DFT results

Crystal; Symmetry; Method; Result
rhombohedral Ti2Mn6C5; R-3m, rhombohedral; DFT (PBE); net spin moment 0.00 Bohr magnetons per atom
Zr4HfS10; Immm; DFT (PBEsol); V/N 19.7 Å³ per atom